Computed values

| compound | space group | case | functional | result | lab value |
|---|---|---|---|---|---|
| Cl5 Ir1 Ni1 | P-1 | - | r2SCAN+U+rVV10 | density 5.02 g/cm³; energy above competing phases 127 meV/atom | - |
| O1 Sn2 | P4/nmm | - | r2SCAN+rVV10 | density 6.54 g/cm³; energy above competing phases 101 meV/atom; cohesive energy 4.14 eV/atom; states at Fermi level 0.16 per eV per atom | - |
| Be1 Pt1 Se3 | Pnma | - | r2SCAN+rVV10 | density 7.54 g/cm³; energy above competing phases 39 meV/atom; cohesive energy 4.23 eV/atom; states at Fermi level 0.04 per eV per atom | - |
| Er2Al3N5 | Pmn21 | - | r2SCAN | density 6.93 g/cm³; energy above competing phases 179 meV/atom | - |
| F4 Ga2 Te1 | Cmcm | - | r2SCAN+rVV10 | density 4.35 g/cm³; energy above competing phases 143 meV/atom; cohesive energy 3.92 eV/atom | - |
| AsTeF | P-1 | - | r2SCAN+rVV10 | density 5.30 g/cm³; energy above competing phases 17 meV/atom; cohesive energy 3.16 eV/atom | - |
| K1 Li3 O4 Th1 | P2_1/m | - | r2SCAN | density 5.29 g/cm³; cohesive energy 5.07 eV/atom | - |
| CaYFe3NiSi4 | Pmm2 | no spin | r2SCAN | density 5.21 g/cm³; cohesive energy 4.83 eV/atom; states at Fermi level 0.556 per eV per atom | - |
| Co2 Hf1 O6 Sn1 | P3 | - | r2SCAN+U+rVV10 | density 7.50 g/cm³; energy above competing phases 30 meV/atom | - |
| BaO (barium monoxide) | R3c | - | r2SCAN | density 5.82 g/cm³; cohesive energy 5.04 eV/atom | BaO (Fm-3m): cohesive energy 5.09 eV per atom; BaO (halite, Fm-3m): density 6.09 g/cm³ (calculated from molar volume) |
| Al4 As4 Ca1 Cd3 S8 Zn4 | R3m | - | r2SCAN | density 4.16 g/cm³; energy above competing phases 77 meV/atom; cohesive energy 3.40 eV/atom | - |
| Ag1 Al1 O6 Ti2 | P-3m1 | - | r2SCAN | density 5.13 g/cm³; energy above competing phases 266 meV/atom; cohesive energy 5.89 eV/atom | - |
| Bi1 Ca1 Fe1 O4 | Pca2_1 | - | r2SCAN+U | density 6.56 g/cm³; energy above competing phases 47 meV/atom | - |
| Zn2Ga2O5 | Imma | - | r2SCAN | density 6.32 g/cm³; energy above competing phases 58 meV/atom; cohesive energy 4.41 eV/atom | - |
| Cl7 Fr1 W1 | P2_12_12_1 | - | r2SCAN | density 4.09 g/cm³; energy above competing phases 86 meV/atom | - |